Computed values

* Si (silicon), substitutional Co atom (Co_Si), charge 0, spin 1/2, about C3v symmetry, nucleus: Si with 4 Si at 2.34 to 2.36 Å, 3.91 Å from the atom with the most spin, mean of 3 alike: DFT-HSE06 (remark: not fully relaxed; may be spin-contaminated) net spin on the atom (in its Voronoi cell) 0.015 electrons, net s spin on the atom (in its PAW sphere) 0.002 electrons, net p spin on the atom (in its PAW sphere) 0.007 electrons
* gas-phase EI fragmentation TaCl₄Br + e⁻ → [TaCl₃Br]⁺ + Cl + 2e⁻: r2SCAN-D4//ωB97X-D3(BJ) (remark: not checked against measurements) thermochemical threshold energy at 0 K 10.70 eV
* gaseous RhI4, name: rhodium tetraiodide: r2SCAN-D4//ωB97X-D3(BJ) (remark: not checked against measurements; a ground state's spin is unsure) adiabatic ionization energy (the cation is rearranged) 9.04 eV, adiabatic electron affinity 3.61 eV
* low-density a-InGaZnO₄ (ρ = 5.53 g/cm³), O atom (neighbours Ga at 1.88 Å (which has 4 O), In at 2.12 Å (5 O), In at 2.18 Å (5 O); 2.89 Å from the defect) at an O vacancy (charge +2; the missing O was bonded to 3 In; nearest metals In at 2.3 Å, In at 2.4 Å, In at 3.0 Å, Ga at 3.5 Å and In at 3.6 Å): DFT-r2SCAN (remark: such values missed their lab check; a learned potential made the glass; includes a lasting rearrangement of the glass; the sign means little, as η is near 1) quadrupole coupling C_Q of ¹⁷O 4.21 MHz, field-gradient asymmetry η 0.98
* PO adsorbed on Mo(321): rev-vdW-DF2 (remark: this method missed its lab check) formation energy (against H2O(g), PH3(g) and H2(g)) -3.05 eV
* bare Ru(0001), tetrakis(dimethylamido)hafnium adsorbed on a full inhibitor layer of methoxytrimethylsilane (bound by SiMe3(OMe) → SiC4H11O* + ½ H2; 2.5 per nm²), less one molecule per cell,, 1.57 nm² cell: r2SCAN+rVV10 shortest distance from the molecule's Hf to the surface's Ru 3.04 Å, shortest distance from the molecule's N to the surface's Ru 2.17 Å, height of the precursor's Hf above the undisturbed layer's top heavy atom -1.7 Å, net Bader charge of the adsorbed molecule 0.04 e
* GaMe3 adsorbed on hydroxylated α-Al2O3(0001), with 15.3 bridging OH per nm², molecular adsorption, coverage 0.73 nm⁻²: r2SCAN+rVV10 (remark: not checked against measurements) adsorption energy (negative if bound) -1.20 eV
* pristine Co(0001), ordered monolayer of the carboxylic acid C7H6O2 (R-COOH → RCOO* + ½ H2, R = phenyl), areal density 3.17 nm⁻², 1-molecule supercell: r2SCAN+rVV10 on rev-vdW-DF2 geometries (remark: this kind of calculation missed its lab check; such changes were mostly too negative) change in work function on coating -1.57 eV
* glassy ZrO₂, one H2O molecule, static structure, most stable location in one simulation box, center-to-nearest-atom distance in undisturbed glass: 1.95 Å, shortest contact: H···O 1.36 Å: r2SCAN+rVV10 (remark: a learned potential made the glass; bonds of the glass change; for the intact gas, which may also react with the glass) Bader charge of the molecule -0.06 e, longest bond length in the molecule 1.059 Å, largest displacement of an atom of the glass 0.72 Å, strain energy of the glass 1.38 eV, strain energy that stays once the gas is removed 0.16 eV
* amorphous phase of In-Ga-Zn-O with 2:1:1 cation stoichiometry, O atom (neighbours Ga at 1.88 Å (which has 5 O), Zn at 2.06 Å (4 O), Zn at 2.07 Å (4 O), In at 2.21 Å (6 O); H at 2.21 Å; 2.21 Å from the defect) at interstitial H (charge 0; as H on metal; nearest metals Zn at 1.8 Å, Zn at 1.9 Å, In at 2.0 Å, Zn at 2.4 Å and Ga at 3.2 Å): DFT-r2SCAN (remark: a learned potential made the glass; this form is never the stable one in HSE06) isotropic ¹⁷O hyperfine coupling -45.7 MHz, principal ¹⁷O hyperfine value (smallest in size) -27.7 MHz, principal ¹⁷O hyperfine value (middle in size) -27.9 MHz, principal ¹⁷O hyperfine value (largest in size) -81.6 MHz
* cubic diamond (carbon), substitutional La atom (La_C): DD-RSH-CAM distance from the La atom to its nearest neighbour, C (charge +2) 1.92 Å, displacement of the La atom from the lattice site (charge +2) 0.31 Å, distance from the La atom to its nearest neighbour, C (charge +1) 1.89 Å, displacement of the La atom from the lattice site (charge +1) 0.33 Å, distance from the La atom to its nearest neighbour, C (charge 0) 1.95 Å, displacement of the La atom from the lattice site (charge 0) 0.22 Å
* gaseous VH4, name: vanadium tetrahydride: B2GP-PLYP-D3(BJ)//ωB97X-D3(BJ) (remark: not checked against measurements; spin-contaminated) adiabatic ionization energy (the cation is rearranged) 6.43 eV, anion vertical detachment energy 2.77 eV
* amorphous In-Ga oxide (In:Ga = 1:1): DFT-r2SCAN (remark: a learned potential made the glass) mean Bader charge of In 1.96 e, mean Bader charge of Ga 1.95 e, mean Bader charge of O -1.30 e
* interstitial H near the interface of SiO2 on the polar faces of GaN, 2.4 Å into the amorphous SiO2 from interface 2, the N face, (000-1), of GaN against SiO2, bonded to 1 O at charge +1, bonded to 1 Ga at charge -1: TASK (remark: one site in one model; shallow levels aren't counted; its depth differs with its charge) stable charge with the Fermi level at the VBM of GaN 1 e, stable charge with the Fermi level at the CBM of GaN -1 e
* amorphous phase of In-Ga-Zn-O with 2:3:1 cation stoichiometry, O atom (bonded to 3 In; to 3 In and 1 Ga without the defect; 1.65 Å from the defect) at interstitial H (charge -1; as a hydroxyl; nearest metals Ga at 2.5 Å, Ga at 2.7 Å, In at 2.8 Å, In at 3.0 Å and Ga at 3.2 Å): DFT-r2SCAN (remark: not checked against measurements; a learned potential made the glass; it may ionize in a larger cell; metals trap two of the electrons, and in HSE06 such forms are almost never as stable as charge +1; without the cell's charged background, about 0.2 eV higher per unit of positive charge; with the core hole its sign may differ) initial-state O 1s binding-energy shift (relative to its element's mean in the defect-free film) -0.56 eV, initial-state O 1s binding-energy shift (relative to the same atom without the defect) -0.84 eV
* gaseous AlH3(NCMe)⁺, doublet, cation of: (acetonitrile)trihydridoaluminium: ωB97X-D3(BJ) highest Hirshfeld spin population on one lone H on the central Al 0.32, Hirshfeld spin population on the acetonitrile ligand 0.02
* a free-standing (112) film of 7 cation layers cut from tetragonal (P42/nmc) Hf0.5Zr0.5O2, indexed on a 3.6 × 3.6 × 5.2 Å cell, Hf and Zr in alternate planes, bare: r2SCAN+rVV10 (remark: not checked against measurements; the film left that phase as it relaxed, and what it became depends on the search) mean cation Bader charge in cation layer 1 (counted from the surface, mean of both faces) 2.60 e, mean cation Bader charge in cation layer 2 (counted from the surface, mean of both faces) 2.64 e, mean cation Bader charge in cation layer 3 (counted from the surface, mean of both faces) 2.67 e, mean cation Bader charge in cation layer 4 (counted from the surface, mean of both faces) 2.67 e
* Cu(110) surface carrying 5.6 adsorbed hydrogen atoms per nm², with no termination before adsorption, reaction H(g) → H(surface), cell area 0.72 nm²: RPBE//r2SCAN+rVV10 (remark: r2SCAN+rVV10 missed its lab check) mean reaction energy (from zero up to this coverage) -2.30 eV
* the gas-phase dissociative electron attachment e⁻ + InMe2(iPr) → InMe(iPr) + CH3⁻: PBE0-D3(BJ)//ωB97X-D3(BJ) (remark: not checked against measurements) thermochemical threshold energy at 0 K 2.62 eV
* amorphous Si₃N₄ with surface densities of 4.3 NH₂ and 4.3 NH per nm², reaction [C5H7O2]* + WF6 → F* + [C5H7O2]WF5 at a full inhibitor layer of acetylacetone (enol) (bound by Hacac + NH2* → C5H7O2* + NH3; 3.4 per nm²), less one molecule per cell,, supercell area of 1.16 nm²: HSE06-D3(BJ)//r2SCAN+rVV10 (remark: not checked against measurements; from a constrained structure, not a true saddle; its edge-sharing tetrahedra may be unusually reactive; one patch of a glass that a learned potential made; the slab has a lower form) transition-state energy (relative to the separated reactants) 2.27 eV, activation barrier (from the adsorbed state) 2.69 eV
* initially pristine α-MoO₃(010) after substitution of 2 F for each of 0.8 O atoms per nm², cell area 1.29 nm²: r2SCAN+rVV10 (remark: the slab may be too thin) mean Bader charge before the modification (surface Mo bonded to 1 F of the added atoms) 2.80 e, mean Bader charge after the modification (surface Mo bonded to 1 F of the added atoms) 2.81 e, mean length of the intact back bonds to O before the modification (surface Mo bonded to 1 F of the added atoms) 1.954 Å, mean length of the intact back bonds to O after the modification (surface Mo bonded to 1 F of the added atoms) 1.948 Å
* bond-switching model of amorphous SiO₂ at normal density, one CO2 molecule: transition-state theory on r2SCAN+rVV10 (remark: not checked against measurements; the glass is a bond-switching model; uncertain by an order of magnitude or more; a real film may be far more permeable) log10 of the permeability in mol/(m s Pa) (dilute gas, 200 °C, median over 5 cells) -22.5, log10 of the permeability in mol/(m s Pa) (dilute gas, 400 °C, median over 5 cells) -20.6, log10 of the permeability in mol/(m s Pa) (dilute gas, 900 °C, median over 5 cells) -18.5
* β-gallium(III) oxide, Zn at an interstitial site (Znᵢ): DD-RSH-CAM + a hydrogenic model with r2SCAN's band mass (remark: a lower state may be missing; the host's gap may be too wide; this method missed its lab check) transition level above valence band (+2/+1) 5.62 eV, transition level below conduction band (+2/+1) 0.12 eV, transition level above valence band (+1/0) 5.71 eV, transition level below conduction band (+1/0) 0.03 eV
* (110) superlattice composed of the perovskites SrTiO₃ and LaAlO₃, 3 and 1 cation planes in turn, stress-free, space group P21/m, pseudocubic axes a ≤ b, single domain at 0 K and fixed strain: DFT (LDA) (remark: the same calculation in r2SCAN+rVV10 missed its lab check; omits the quantum motion that keeps real SrTiO3 non-polar) mean static permittivity 85.1, static permittivity normal to the layers 77.6, static permittivity along a 72.0, static permittivity along b 68.4, static permittivity along c 115
* gas-phase reaction Ru(acac)2 → Ru(acac) + acac, acac: acetylacetonato: PBE0-D3(BJ) (remark: not checked against measurements; a ground state's spin is unsure) bond dissociation enthalpy at 298 K 439.9 kJ/mol, reaction entropy at 298 K and 1 bar 215 J/(mol K)
* bond scission of adsorbed Al(CH₃)₂Cl that gives Al(CH₃)₂* and Cl* on rhodium (211): non-spin-polarized r2SCAN+rVV10//rev-vdW-DF2 in VASP (remark: the same calculation in rev-vdW-DF2 missed its lab check; these minima needn't be the lowest) forward barrier from the local minimum just before the transition state 0.060 eV, reverse barrier from the local minimum just after the transition state 0.153 eV
* a-GaZnO (Ga:Zn = 5:1), O atom (bonded to 2 Ga and 1 Zn; 3.64 Å from the defect) at interstitial H (charge -1; as a hydroxyl; nearest metals Ga at 2.3 Å, Zn at 2.8 Å, Ga at 3.0 Å, Ga at 3.1 Å and Ga at 3.1 Å): HSE06 on r2SCAN geometries (remark: such values missed their lab check; a learned potential made the glass; metals trap two of the electrons, and in HSE06 such forms are almost never as stable as charge +1) quadrupole coupling C_Q of ¹⁷O 5.25 MHz
* additional bismuth atom in the amorphous SiO₂ matrix, mean over the most stable site of each cell: DFT-r2SCAN (remark: not checked against measurements; a learned potential made the glass) transition level above valence band (+3/+2) 0.52 eV, transition level above valence band (+2/+1) 1.58 eV, transition level above valence band (+1/0) 2.93 eV, transition level above valence band (0/-1) 5.42 eV
* gaseous TeCl(OEt), name: chloro(ethoxo)tellurium: ωB97M-V without VV10//ωB97X-D3(BJ) dipole moment 1.97 D
* H-covered 4H-SiC(000-1) surface with steps one bilayer high, reaction SiH2Cl2(g) + H* → SiH2Cl* + HCl(g) (exchange with a surface group; the two bonds swap partners) at a surface Si atom at a step's edge, surface supercell of 2.62 nm²: RPBE//r2SCAN+rVV10 (remark: not checked against measurements) adsorption energy before reaction (negative if bound) 0.18 eV, reaction energy (from the separated reactants to the separated products) 1.17 eV, reaction energy (from the separated reactants to the adsorbed products, before desorption) 1.18 eV, desorption energy of the gaseous product -0.01 eV
* gaseous Mn(MeCp)(CO)2, name: dicarbonyl(methylcyclopentadienyl)manganese: binary-encounter-Bethe (BEB) theory on Hartree-Fock orbitals with an ωB97M-V threshold (remark: not checked against measurements; Hartree-Fock's electronic state may differ from DFT's; a ground state's spin is unsure) electron-impact ionization rate coefficient (Maxwellian electrons, kT = 2 eV) 8.5e-16 m³/s, electron-impact ionization rate coefficient (Maxwellian electrons, kT = 3 eV) 4.8e-15 m³/s, electron-impact ionization rate coefficient (Maxwellian electrons, kT = 5 eV) 2.6e-14 m³/s, electron-impact ionization rate coefficient (Maxwellian electrons, kT = 10 eV) 1.3e-13 m³/s
* La/F co-substituted polar orthorhombic ZrO₂, La at 6.25% of the cation sublattice and F at 3.12% of the anion sublattice, zero external stress, random alloy modelled by one Zr₃₀La₂O₆₂F₂ SQS: DFT-HSE06 mean static permittivity (at fixed strain) 25.8, static permittivity along the long axis a (at fixed strain) 21.2, static permittivity along b (at fixed strain) 27.7, static permittivity along the polar axis c (at fixed strain) 28.5